{"compound": "SrCaHfTiO6", "space_group": "F-43m", "method": "DFT-r2SCAN", "Kurtz–Perry effective second-harmonic generation coefficient dKP [pm/V]": 0.26, "max. d_SHG (all polarizations parallel) [pm/V]": 0.36, "n": 2.174, "Miller δ [pm/V]": 0.005}
{"compound": "Pb5Zr4TiO15 (PZT 80/20)", "space_group": "#8", "method": "DFT-r2SCAN", "Kurtz–Perry effective second-harmonic generation coefficient dKP [pm/V]": 4.91, "max. d_SHG (all polarizations parallel) [pm/V]": 8.20, "Miller δ [pm/V]": 0.053}
{"compound": "Si2Te3S", "space_group": "#8", "method": "DFT-r2SCAN", "Kurtz–Perry effective second-harmonic generation coefficient dKP [pm/V]": 9.90, "max. d_SHG (all polarizations parallel) [pm/V]": 15.9, "Miller δ [pm/V]": 0.070}
{"compound": "CdSiAsP", "space_group": "#9", "method": "DFT-r2SCAN", "Kurtz–Perry effective second-harmonic generation coefficient dKP [pm/V]": 81.5, "max. d_SHG (all polarizations parallel) [pm/V]": 115, "Miller δ [pm/V]": 0.097}
{"compound": "YP3O9 (yttrium polyphosphate)", "space_group": "#9", "method": "DFT-r2SCAN", "Kurtz–Perry effective second-harmonic generation coefficient dKP [pm/V]": 0.46, "max. d_SHG (all polarizations parallel) [pm/V]": 0.75, "Miller δ [pm/V]": 0.157}
{"compound": "Rb5Li6B11O22", "space_group": "#5", "method": "DFT-r2SCAN", "Kurtz–Perry effective second-harmonic generation coefficient dKP [pm/V]": 0.13, "max. d_SHG (all polarizations parallel) [pm/V]": 0.18, "Miller δ [pm/V]": 0.050}
{"compound": "GaPSe3S", "space_group": "P1", "method": "DFT-r2SCAN", "Kurtz–Perry effective second-harmonic generation coefficient dKP [pm/V]": 38.0, "max. d_SHG (all polarizations parallel) [pm/V]": 64.0, "Miller δ [pm/V]": 0.248}
{"compound": "SrCa2WN4", "space_group": "Pmn21", "method": "DFT-r2SCAN", "Kurtz–Perry effective second-harmonic generation coefficient dKP [pm/V]": 4.86, "max. d_SHG (all polarizations parallel) [pm/V]": 6.64, "Miller δ [pm/V]": 0.100}
{"compound": "InAl3As4", "space_group": "P-43m", "method": "DFT-r2SCAN", "Kurtz–Perry effective second-harmonic generation coefficient dKP [pm/V]": 33.8, "max. d_SHG (all polarizations parallel) [pm/V]": 46.2, "n": 2.998, "Miller δ [pm/V]": 0.066}
{"compound": "brannerite-type zinc metavanadate", "space_group": "#12", "method": "DFT-r2SCAN", "Kurtz–Perry effective second-harmonic generation coefficient dKP [pm/V]": 0.00, "max. d_SHG (all polarizations parallel) [pm/V]": 0.00}
{"compound": "Cd5OS4", "space_group": "I-4m2", "method": "DFT-r2SCAN", "Kurtz–Perry effective second-harmonic generation coefficient dKP [pm/V]": 2.20, "max. d_SHG (all polarizations parallel) [pm/V]": 3.01, "Miller δ [pm/V]": 0.021}
{"compound": "Mg2InTaO6", "space_group": "#146", "method": "DFT-r2SCAN", "Kurtz–Perry effective second-harmonic generation coefficient dKP [pm/V]": 2.57, "max. d_SHG (all polarizations parallel) [pm/V]": 5.02, "Miller δ [pm/V]": 0.099}
{"compound": "AuSiAs", "space_group": "#5", "method": "DFT-r2SCAN", "Kurtz–Perry effective second-harmonic generation coefficient dKP [pm/V]": 145, "max. d_SHG (all polarizations parallel) [pm/V]": 255, "Miller δ [pm/V]": 0.024}
{"compound": "Zn2AsPO7", "space_group": "#8", "method": "DFT-r2SCAN", "Kurtz–Perry effective second-harmonic generation coefficient dKP [pm/V]": 0.88, "max. d_SHG (all polarizations parallel) [pm/V]": 1.33, "Miller δ [pm/V]": 0.079}
{"compound": "Ca5Zr3F22", "space_group": "#18", "method": "DFT-r2SCAN", "Kurtz–Perry effective second-harmonic generation coefficient dKP [pm/V]": 0.01, "max. d_SHG (all polarizations parallel) [pm/V]": 0.01, "Miller δ [pm/V]": 0.002}
{"compound": "InP4N7", "space_group": "#31", "method": "DFT-r2SCAN", "Kurtz–Perry effective second-harmonic generation coefficient dKP [pm/V]": 4.88, "max. d_SHG (all polarizations parallel) [pm/V]": 7.68, "Miller δ [pm/V]": 0.082}
{"compound": "half-Heusler NbIrGe", "method": "DFT-r2SCAN", "Kurtz–Perry effective second-harmonic generation coefficient dKP [pm/V]": 70.4, "max. d_SHG (all polarizations parallel) [pm/V]": 96.1, "n": 4.351, "Miller δ [pm/V]": 0.012}
{"compound": "CdS (cadmium monosulfide)", "space_group": "#160", "method": "DFT-r2SCAN", "Kurtz–Perry effective second-harmonic generation coefficient dKP [pm/V]": 9.30, "max. d_SHG (all polarizations parallel) [pm/V]": 14.8, "Miller δ [pm/V]": 0.106}
{"compound": "La2Hf2O7 (LHO)", "space_group": "#36", "method": "DFT-r2SCAN", "Kurtz–Perry effective second-harmonic generation coefficient dKP [pm/V]": 0.46, "max. d_SHG (all polarizations parallel) [pm/V]": 0.94, "Miller δ [pm/V]": 0.013}
{"compound": "HfP2Se6", "space_group": "#146", "method": "DFT-r2SCAN", "Kurtz–Perry effective second-harmonic generation coefficient dKP [pm/V]": 6.07, "max. d_SHG (all polarizations parallel) [pm/V]": 8.68, "Miller δ [pm/V]": 0.025}
{"compound": "Ag4RhF7", "space_group": "#216", "method": "DFT-r2SCAN", "Kurtz–Perry effective second-harmonic generation coefficient dKP [pm/V]": 2.17, "max. d_SHG (all polarizations parallel) [pm/V]": 2.97, "n": 1.864, "Miller δ [pm/V]": 0.143}
{"compound": "Mg2TeSe", "space_group": "#156", "method": "DFT-r2SCAN", "Kurtz–Perry effective second-harmonic generation coefficient dKP [pm/V]": 2.77, "max. d_SHG (all polarizations parallel) [pm/V]": 4.16, "Miller δ [pm/V]": 0.056}
{"compound": "AgBiSeS", "space_group": "#186", "method": "DFT-r2SCAN", "Kurtz–Perry effective second-harmonic generation coefficient dKP [pm/V]": 89.2, "max. d_SHG (all polarizations parallel) [pm/V]": 103, "Miller δ [pm/V]": 0.055}
{"compound": "Zn2SiSe4", "space_group": "#121", "method": "DFT-r2SCAN", "Kurtz–Perry effective second-harmonic generation coefficient dKP [pm/V]": 20.4, "max. d_SHG (all polarizations parallel) [pm/V]": 27.9, "Miller δ [pm/V]": 0.151}
{"compound": "SrAlON", "space_group": "#29", "method": "DFT-r2SCAN", "Kurtz–Perry effective second-harmonic generation coefficient dKP [pm/V]": 1.60, "max. d_SHG (all polarizations parallel) [pm/V]": 3.57, "Miller δ [pm/V]": 0.069}
{"compound": "BiVO4 (bismuth vanadium tetraoxide)", "space_group": "#5", "method": "DFT-r2SCAN", "Kurtz–Perry effective second-harmonic generation coefficient dKP [pm/V]": 6.42, "max. d_SHG (all polarizations parallel) [pm/V]": 11.0, "Miller δ [pm/V]": 0.147}
{"compound": "W3MoSe8", "space_group": "#187", "method": "DFT-r2SCAN", "Kurtz–Perry effective second-harmonic generation coefficient dKP [pm/V]": 4.10, "max. d_SHG (all polarizations parallel) [pm/V]": 5.94, "Miller δ [pm/V]": 0.003}
{"compound": "HgIn4P4S", "space_group": "#160", "method": "DFT-r2SCAN", "Kurtz–Perry effective second-harmonic generation coefficient dKP [pm/V]": 73.9, "max. d_SHG (all polarizations parallel) [pm/V]": 104, "Miller δ [pm/V]": 0.121}
{"compound": "Lu5Y11O24", "space_group": "#1", "method": "DFT-r2SCAN", "Kurtz–Perry effective second-harmonic generation coefficient dKP [pm/V]": 0.09, "max. d_SHG (all polarizations parallel) [pm/V]": 0.14, "Miller δ [pm/V]": 0.004}
{"compound": "MoTe2 (molybdenum(IV) telluride)", "space_group": "#187", "method": "DFT-r2SCAN", "Kurtz–Perry effective second-harmonic generation coefficient dKP [pm/V]": 5.83, "max. d_SHG (all polarizations parallel) [pm/V]": 8.44, "Miller δ [pm/V]": 0.002}
{"compound": "Ti3O3N2", "space_group": "#8", "method": "DFT-r2SCAN", "Kurtz–Perry effective second-harmonic generation coefficient dKP [pm/V]": 12.8, "max. d_SHG (all polarizations parallel) [pm/V]": 16.3, "Miller δ [pm/V]": 0.043}
{"compound": "Al4(P2S6)3", "space_group": "#5", "method": "DFT-r2SCAN", "Kurtz–Perry effective second-harmonic generation coefficient dKP [pm/V]": 3.49, "max. d_SHG (all polarizations parallel) [pm/V]": 5.10, "Miller δ [pm/V]": 0.034}